First-principles data

When Pt2NiP6 [Pnnm] is calculated with DFT (r2SCAN), the D_calc is 7.63 g cm⁻³, the cohesion energy is 4.66 eV per atom and the density of states at the Fermi level is 0.06 per eV per atom.